Computed values

monoclinic RbCdNpTe$_3$ (P2$_1$/m, No. 11)
functional: r²SCAN+rVV10
magnetic moment: 0.67 μ_B/atom

monoclinic K$_2$TlUBr$_6$ (C2/m, No. 12)
functional: r²SCAN+U
magnetic moment: 0.30 μ_B/atom

UCu$_{2}$Ba$_{2}$S$_{5}$ (C2/m)
functional: r2SCAN meta-GGA
magnetic moment: 0.20 μ_B/atom

monoclinic Cr$_4$Si$_2$O$_7$Br$_2$ (Pc, No. 7)
functional: r²SCAN+U
magnetic moment: 0.00 μ_B/atom

triclinic Ba$_6$Cu$_{11}$F$_{34}$ (P$\bar{1}$, No. 2)
functional: r2SCAN meta-GGA
magnetic moment: 0.00 μ_B/atom

tetragonal K$_2$ReCl$_4$F$_2$ (I4/mmm, No. 139)
functional: r²SCAN+rVV10
magnetic moment: 0.00 μ_B/atom

monoclinic Na$_3$CrRh$_2$Se$_6$ (C2/m, No. 12)
functional: r2SCAN meta-GGA
magnetic moment: 0.00 μ_B/atom

tetragonal MnNi$_5$ (P4/mmm, No. 123)
functional: r2SCAN meta-GGA
magnetic moment: 0.02 μ_B/atom

Fe2InO4 (C2/m)
functional: r²SCAN+U
magnetic moment: 0.00 μ_B/atom

tetragonal Cs$_2$TaI$_2$Cl$_4$ (I4/mmm, No. 139)
functional: r²SCAN+rVV10
magnetic moment: 0.11 μ_B/atom

Lu5Si3O (I4/mcm)
functional: r2SCAN meta-GGA
magnetic moment: 0.11 μ_B/atom

orthorhombic Ce$_2$Rh$_3$Ge$_5$ (Ibam, No. 72)
functional: r2SCAN meta-GGA
magnetic moment: 0.02 μ_B/atom